{"compound": "platinum dioxide", "system": "atomically thin sheet, -1.6% biaxial strain in its plane", "method": "MACE-MPA-0+D3(BJ) (machine-learned potential)", "lowest optical phonon at the zone centre (negative if imaginary) [cm⁻¹]": 497.3}
{"compound": "In6SSe4Te", "system": "atomically thin sheet, +1.6% uniaxial strain in its plane, at right angles to a shortest lattice vector", "method": "PBE+rVV10L", "remark": "doubtful", "ionization potential [eV]": 5.80}
{"compound": "rhombohedral LiZn", "space_group": "R-3m", "system": "at 3 GPa", "method": "PBEsol", "computed band gap [eV]": 0.00}
{"compound": "tetragonal MoNTa", "space_group": "P4/nmm", "method": "LDA", "density of states within about 0.2 eV of the Fermi level [states/eV per atom]": 0.268}